ZrNa2GeS5 (Cmc2_1) | r2SCAN | main component V_zz of the EFG tensor at Zr 5.25 ×10²¹ V/m² | asymmetry parameter η of the Zr EFG tensor 0.39 | modulus of the zirconium nuclear quadrupole coupling e²Qq/h 22.3 MHz | highest Zr NQR frequency 6.51 MHz | main component V_zz of the EFG tensor at Ge -10.5 ×10²¹ V/m² | asymmetry parameter η of the Ge EFG tensor 0.24
Ga6Ni3Y2 (P-62m) | r2SCAN | real part of the dielectric constant at a wavelength of 633 nm -5.0 | imaginary part of the dielectric function at 633 nm 12